Simulation summary

[r2SCAN] Gd2RuO6 (space group P-3), neutral O vacancy, O-rich: energy of formation = 0.79 eV
[r2SCAN] ZrEu4N4 (space group No. 12): maximum on-site magnetic moment = 6.49 μB, saturation magnetization = 2.10 T, magnitude of the spin polarisation P at the Fermi energy = 100 %, energy change from FM to the most stable non-FM ordering = 27 meV per magnetic atom
[r2SCAN] Mg5Ba5Li4K6H30 (space group No. 1): formation enthalpy = -0.43 eV/atom
[r2SCAN+rVV10] Mo6Li3NaSe6S2 (space group No. 146): V/N = 18.6 Å³/atom